Al5PAs3Sb (space group Imm2), Imm2 order with 40% unlike pairs by hybrid DFT (HSE06) => relative energy vs. the Imm2 ordering with 20% heteroatomic pairs -1.177 meV per atom